Calculated properties

crystal & space group & method & static permittivity \\
\hline
K2HOCl & P21/m & GGA-PBEsol & 7 \\